formula & symmetry & case & theory & remark & result \\
\hline
gaseous VPhCl3 & - & name: trichloro(phenyl)vanadium & ωB97X-D3(BJ) & - & V–C interatomic distance (central atom to ligand) 1.958 Å; V–Cl interatomic distance (central atom to ligand) 2.136 Å; min ∠C-V-Cl 103 °; largest C–V–Cl bond angle 109 °; smallest Cl–V–Cl bond angle 110 °; widest angle at vanadium between two V–Cl bonds 118 ° \\
hafnium zirconium oxide HfZrO₄ & Pc & sulfur replacing oxygen, on the O site with 2 Hf + 2 Zr neighbours at a mean 2.19 Å, net spin 0 μB at charge +4 and 1 μB at charge +3, in a metastable form at charge +3 & DD-r2SCAN & it has rearranged away from the named sites; one charge is never the lowest (negative U); an unsure charge correction; such values missed their lab check & Eem^vert (e⁻ capture, initial q = +4) 0.96 eV; vertical optical ionization energy, electron to the conduction band, initial charge state +3 6.03 eV \\